Simulation summary

Calculations on an O atom (bonded to 2 Ga and 1 Zn; 3.42 Å from the defect) at interstitial H (charge +1; as a hydroxyl; nearest metals Ga at 2.3 Å, Zn at 2.6 Å, Zn at 2.6 Å, Ga at 3.0 Å and Zn at 3.3 Å) in amorphous gallium-zinc oxide (2:1 Ga:Zn) with r2SCAN (remark: such values missed their lab check; a learned potential made the glass) yield a quadrupole coupling C_Q of ¹⁷O of 5.72 MHz and a field-gradient asymmetry η of 0.41.
With HSE06-D3(BJ)//r2SCAN+rVV10, we obtain for the reaction N2H4(g) + C2H5* → N2H3* + C2H6(g) (exchange with a surface group; the molecule's H atom bonds to the surface group's C atom, and the rest of the molecule stays on the surface) at a surface Al atom on AlN(0001) with H covering the rest of the surface (H on three top atoms in four, a neighbouring Al bears H, 1.00 nm² cell) (remark: not checked against measurements; the surface rearranged as it relaxed) an adsorption energy before reaction (negative if bound) of -2.56 eV, a reaction energy (from the separated reactants to the separated products) of -2.36 eV, a reaction energy (from the separated reactants to the adsorbed products, before desorption) of -3.06 eV and a desorption energy of the gaseous product of 0.70 eV.
With r2SCAN ΔSCF on r2SCAN+rVV10 geometries, we obtain for a surface Si atom (bonded to 3 N, and to O of the adsorbate; 0.2 Å below the adsorbate-free surface's top heavy atom) beside intact adsorbed N2O on bare β-Si3N4(0001) (coverage 0.67 per nm²) (remark: its lab check passed, but had no case like this; the surface is metastable, as it has a lower form) a core-level Si 2p3/2 binding energy (from the vacuum level of the adsorbate-free surface, calibrated to one measured line) of 108.20 eV, a core-level Si 2p3/2 binding-energy shift (relative to the substrate's own line) of 1.39 eV, an initial-state part of the Si 2p3/2 shift (relative to the substrate's own line) of 1.26 eV and a final-state (screening) part of the Si 2p3/2 shift (relative to the substrate's own line) of 0.13 eV.
With PBEsol at r2SCAN's lattice, we obtain for the B-Al pair (B_C–Al_C) in C (space group No. 227) (q = +1, near-C_3v geometry) a mean distance from B to 3 C neighbours (for the defect's B) of 1.523 Å.
Calculations on an extra Ir atom in amorphous Zn2SiO4 (charge +1, Fermi level at mid-gap, mean over cells' lowest sites) with PBEsol on r2SCAN geometries (remark: not checked against measurements; a learned potential made the glass) yield a solution energy (against bulk Ir) of 2.06 eV and a solution energy (against a free Ir atom) of -6.32 eV.
Calculations on the saddle point for the gas-phase Zr(OH)F3 + H2O → Zr(OH)2F2 + HF protonolysis reaction (singlet PES) with ωB97X-D3(BJ) yield a magnitude of the imaginary frequency of 285 cm-1 and a total Hirshfeld charge on the first reactant's atoms of -0.02 e.
With harmonic transition-state theory on rev-vdW-DF2, we obtain for the step SiI2N(CH3)2* → N(CH3)2* + SiI2* on the (131) surface of C54-TiSi2 (a < b < c) with Si/Ti termination (remark: this method missed its lab check on barriers; further bonds break past the saddle) a log10 of the backward rate constant in s⁻¹ (300 °C, per site at unit coverages) of 8.0.
Calculations on a C atom (bonded to 3 Si at 1.79 to 1.80 Å; 2.4 Å from the defect's centre; 1.0 Å into the 4H-SiC from the interface at the Si face (0001) of 4H-SiC) at a Si vacancy with added 2 H (charge -1; spin moment 1 μB; 3.4 Å into the 4H-SiC from the interface at the Si face (0001) of 4H-SiC) in a stack of SiO2/4H-SiC stack with (0001) and (000-1) interfaces with HSE06 (remark: one small model of the interface) yield an intrinsic-atomic-orbital (IAO) charge of C (ground state) of -1.22 e.
With r2SCAN+rVV10, we obtain for rock-salt MgO with 2 Ti and 4 Li on Mg sites in a 16-formula-unit supercell (stress-free C2/m cell, most stable atomic arrangement found) (remark: not checked against measurements) a share of O in the valence band edge of 0.96, a share of Ti in the conduction band edge of 0.83 and a share of O in the conduction band edge of 0.16.
With r2SCAN + harmonic transition-state theory, we obtain for regular Al–O bond, near-interface, Al2O3 on GaN(0001) (1.1 Å into the amorphous Al2O3 from interface 2, the N face, (000-1), of GaN against Al2O3, total charge 0, reaction: among the atoms of Al-O + HF, a step that breaks Al-O and O-H and forms Al-O and O-H) (remark: one path at one site in one model; a more direct path may be much lower; more than one step, with one saddle converged; only H's modes are counted; no tunnelling; not checked against measurements) a kinetic isotope effect on the forward rate, hydrogen over deuterium (at 125 °C) of 2.2, a kinetic isotope effect on the forward rate, hydrogen over deuterium (at 400 °C) of 1.8, a kinetic isotope effect on the reverse rate, hydrogen over deuterium (at 125 °C) of 1.9 and a kinetic isotope effect on the reverse rate, hydrogen over deuterium (at 400 °C) of 1.6.
Calculations on a Cu atom occupying a Hf lattice site in 1T-HfS2 (space group No. 164) (growth conditions chosen to minimise the dopant's formation energy, chemical potentials of -0.41 eV (Cu) and -5.1 eV (Hf) referenced to the elements) with r2SCAN+rVV10 with HSE06 band edges (remark: not checked against measurements) yield a formation energy with Fermi level at valence band top (charge +1) of 2.34 eV, a formation energy with Fermi level at valence band top (charge 0) of 2.41 eV, a formation energy with Fermi level at valence band top (charge -1) of 2.71 eV and a formation energy with Fermi level in mid gap of 1.78 eV.
With detailed balance with unit sticking on optB88-vdW//rev-vdW-DF2, we obtain for CHD* on Rh(100) (chd: 1,3-cyclohexadiene) (remark: the same calculation in rev-vdW-DF2 missed its lab check on binding energies) a log10 of the desorption rate constant in s⁻¹ (200 °C) of -9.4, a log10 of the desorption rate constant in s⁻¹ (300 °C) of -4.6 and a log10 of the desorption rate constant in s⁻¹ (400 °C) of -1.3.
Calculations on a freestanding anatase-phase (I41/amd) TiO2 nanosheet with (101) faces and 6 cation layers (2×1 cell, bare, Al–F codoped (1 Al for Ti, 1 F for O) per 39 Å² cell, dopants in the middle layers) with r2SCAN+rVV10 (remark: not checked against measurements; the k-mesh can miss a band edge) yield an ionisation energy (face with the higher vacuum level) of 7.75 eV, an ionisation energy (face with the lower vacuum level) of 7.65 eV, an electron affinity (face with the higher vacuum level) of 5.09 eV, an electron affinity (face with the lower vacuum level) of 4.98 eV and a computed band gap (counting any surface states) of 2.66 eV.
Calculations on an O atom (neighbours Ga at 1.77 Å (which has 4 O), Ga at 1.80 Å (4 O); 2.2 Å from the defect) at an O vacancy (charge +2; the missing O was bonded to 1 In and 2 Ga; nearest metals Ga at 2.0 Å, In at 2.4 Å, Ga at 2.5 Å, Ga at 3.4 Å and Ga at 3.7 Å) in amorphous indium-gallium oxide (1:5 In:Ga) (broadened by 1 eV, energy scale aligned to the experimental peak of ZnO) with LAK with a full core hole on r2SCAN geometries (remark: such values missed their lab check; a learned potential made the glass; the structure isn't a minimum in HSE06; includes a lasting rearrangement of the glass) yield an onset of the O K-edge absorption (where the cross-section reaches 0.25 Mb) of 531.26 eV, a centroid of the O K-edge absorption (over 528 to 548 eV) of 538.45 eV, a peak energy of the O K-edge absorption (1st of 3 peaks) of 533.0 eV, a peak energy of the O K-edge absorption (2nd of 3 peaks) of 536.0 eV and a peak energy of the O K-edge absorption (3rd of 3 peaks) of 541.7 eV.
With r2SCAN, we obtain for an O atom (bonded to 1 In and 3 Zn; to 2 In and 1 Zn without the defect; 2.15 Å from the defect) at an O vacancy with one H 3.6 Å away (charge -1; as H on metal; the missing O was bonded to 2 In and 1 Zn; the metals nearest to the vacant site are Zn at 1.4 Å, Ga at 1.5 Å, In at 2.4 Å, Zn at 2.9 Å and Zn at 3.5 Å) in a-InGaZnO4 model prepared by cooling at 3 K/ps (remark: such values missed their lab check; a learned potential made the glass; metals trap two of the electrons, and in HSE06 such forms are almost never as stable as charge +1) a quadrupole coupling C_Q of ¹⁷O of -5.05 MHz and a field-gradient asymmetry η of 0.43.
Calculations on the reaction TaI* → Ta* + I* on Al-terminated Al3Ta(110) precovered with 9.3 C per nm² (1.4 nm² cell) with harmonic transition-state theory on r2SCAN+rVV10//rev-vdW-DF2 (remark: the same calculation in rev-vdW-DF2 missed its lab check on clean surfaces' barriers; the surface itself rearranges; the layer rearranges into a lower form than its reference; the layer has a lower arrangement that the search missed; counts from the reactant's rearranged layer; the search may have missed a lower arrangement of the layer; may include a further rebuilding of the surface) yield a log10 of the forward rate constant in s⁻¹ (200 °C) of 6.1, a log10 of the forward rate constant in s⁻¹ (300 °C) of 7.2 and a log10 of the forward rate constant in s⁻¹ (400 °C) of 8.0.
Calculations on interstitial H near the h-BN/monolayer WSe2 interface (3.3 Å into the h-BN from interface 2, bonded to 1 N at charge +1, bonded to 2 B at charge -1) with HSE06+D3(BJ) (remark: one site in one model; includes a wider rearrangement of the stack; not converged with the cell's size; this method missed its lab check) yield an effective correlation energy U (charge 0) of -1.55 eV.
Calculations on a Pt atom occupying an Al lattice site in alpha-Al2O3 (space group No. 167) (charge state -3, Pt relaxed off-center) with r2SCAN yield an on-site force constant of Pt (softest direction) of 9.9 eV/Å², an on-site force constant of Pt (intermediate direction) of 16.4 eV/Å² and an on-site force constant of Pt (stiffest direction) of 38.5 eV/Å².
Calculations on a Ga atom (bonded to 4 O; 3.29 Å from the defect) at an O vacancy (charge 0; the missing O was bonded to 2 In and 2 Ga; nearest metals In at 1.8 Å, Ga at 2.1 Å, Ga at 2.1 Å, In at 2.6 Å and Ga at 3.3 Å) in amorphous indium-gallium oxide (1:2 In:Ga) with HSE06 on r2SCAN geometries (remark: such values missed their lab check; a learned potential made the glass) yield a quadrupole coupling C_Q of ⁷¹Ga of 13.6 MHz.
Calculations on monolayer HfSSe on monolayer SnS2, Se-Hf-S from the bottom, in AbC BcA stacking (stacking listed bottom to top, anions in uppercase, layers strained to a common in-plane lattice constant) with r2SCAN+rVV10 (remark: not checked against measurements) yield a computed band gap of 0.91 eV.
With transition-state theory on r2SCAN+rVV10, we obtain for a single Mg adatom on Ir(111) (remark: this method missed its lab check on barriers; only a scale, as the barrier is under 3 kT) a rate per path of hopping in the easiest direction (250 °C) of 1.8e+11 s⁻¹ and a rate per path of hopping in the easiest direction (400 °C) of 3.4e+11 s⁻¹.
Calculations on NbAl3 (space group No. 139) (D0₂₂, (001)[110] shear, other stress components relaxed) with PBEsol (remark: past the first instability in r2SCAN) yield a true shear stress (at 21% shear strain) of 17.2 GPa, a true shear stress (at 24.5% shear strain) of 17.6 GPa, a true shear stress (at 28% shear strain) of 17.3 GPa and a true shear stress (at 31.5% shear strain) of 16.9 GPa.
With PBE0-D3(BJ)//ωB97X-D3(BJ), we obtain for the gas-phase dissociative electron attachment e⁻ + AlMe2(iPr-amd) → AlMe2 + iPr-amd⁻ (iPr-amd: N,N'-diisopropylacetamidinato) (remark: not checked against measurements) a thermochemical threshold energy at 0 K of 3.29 eV.
Calculations on Si-H oxidation in Si(GeH3)(SiH3)2-H (SiGe model cluster) by CH3COOOH(aq) (extra explicit H2O: 3, etchant: 1 mol/L, mechanism: one-step oxidation) with B3LYP-D4/C-PCM (remark: this method missed its lab check) yield a Gibbs energy rise at 25 °C (between the two points that set ωB97M-V's barrier) of 129.7 kJ/mol.
With r2SCAN+rVV10, we obtain for the reaction O-TiCl3* + H2O → O-TiCl2(OH)* + HCl (co-reactant's ligand exchange; following O-H* + TiCl4 → O-TiCl3* + HCl; the grafted Ti is bonded to two O of the surface) on hydroxylated monoclinic HfO2(-111), with 2.3 terminal OH and 2.3 bridging OH per nm² (1.31 nm² cell) a change in the cell's outward dipole (after the step, with any gaseous product gone, from the surface before the step) of 0.49 e Å.
Calculations on the aqueous conversion of [Cu(C2H4NO2)(H2O)] (distorted T-shaped, singlet, ligand bound by 1 O on N and 1 carbonyl O, protonated at amide N) to [Cu(C2H4NO2)(H2O)2] (T-shaped, singlet, ligand bound by 1 amide N, protonated at O on N) (balanced by liquid water; ligand, in any protonation state: acetohydroxamate) with PBE0-D3(BJ)/SMD//B3LYP-D4 with no outer waters (remark: not checked against measurements) yield a standard Gibbs energy change at 25 °C of 15.1 kJ/mol.
Calculations on the W-Al pair (W_Hf–Al_Zr) in ordered Hf0.5Zr0.5O2 (space group No. 7) (polar orthorhombic phase, Hf and Zr in alternate (001) planes, charge -2, spin 3/2, about C1 symmetry, nucleus: Zr with 7 O at 2.05 to 2.24 Å, 3.42 Å from the atom with the most spin) with r2SCAN on HSE06 geometries (remark: hardly checked against measurements for such a metal; the isotropic part lacks core polarization; in a test radical the isotropic part was over 25% off the all-electron value) yield an axial ⁹¹Zr hyperfine coupling b (A∥ = a + 2b) of 0.29 MHz.
Calculations on the reaction Mo(Cp)* → Mo(cyclo[CCHCHCHCH])* + H* on Si-terminated Mo5Si3(110) with harmonic transition-state theory on rev-vdW-DF2 (remark: this method missed its lab check on barriers) yield a log10 of the forward rate constant in s⁻¹ (200 °C) of -1.6, a log10 of the forward rate constant in s⁻¹ (300 °C) of 0.8, a log10 of the forward rate constant in s⁻¹ (400 °C) of 2.5 and a log10 of the backward rate constant in s⁻¹ (300 °C, per site at unit coverages) of 5.4.
With ωB97X-D3(BJ), we obtain for gaseous Ti(N(CH3)2)2(CH3O)Cp a dipole moment of 0.76 D.
Calculations on the reaction N2H4(g) + C2H5* → N2H3* + C2H6(g) (exchange with a surface group; the molecule's H atom bonds to the surface group's C atom, and the rest of the molecule stays on the surface) at a surface Ga atom on otherwise H-covered GaN(0001) (H on three top atoms in four, a neighbouring Ga bears H, 1.05 nm² cell) with ωB97M-V//r2SCAN+rVV10 (remark: not checked against measurements; the barrier may be largely the molecule's release from another site) yield an activation barrier (from the adsorbed state) of 1.72 eV, a transition-state energy (relative to the separated reactants) of -0.22 eV and a reverse barrier (from the adsorbed products) of 0.43 eV.
With DD-RSH-CAM, we obtain for an Al atom occupying a Sn lattice site in rutile SnO2 (space group No. 136) a displacement of the Al atom from the lattice site (charge +3) of 1.26 Å.
Calculations on Mg on Si's site in 3C-SiC (space group F-43m) (3C polytype, charge -1, spin 1/2, about C3v symmetry, nucleus: Si with 4 C at 1.88 to 1.89 Å, 3.38 Å from the atom with the most spin, mean of 3 alike) with HSE06 (remark: the isotropic part lacks core polarization) yield an isotropic ²⁹Si hyperfine coupling a of 3.30 MHz and an axial ²⁹Si hyperfine coupling b (A∥ = a + 2b) of -0.35 MHz.